## HgSnS in P3m1
r2SCAN+rVV10 results
remark: has imaginary modes
largest imaginary phonon frequency: -19 cm⁻¹
maximum phonon frequency: 325 cm⁻¹
highest zone-center longitudinal optical phonon frequency: 325 cm⁻¹

## CaGaNbO5 in C2/c, monoclinic
r²SCAN results
remark: has imaginary modes
largest imaginary phonon frequency: -78 cm⁻¹
maximum phonon frequency: 889 cm⁻¹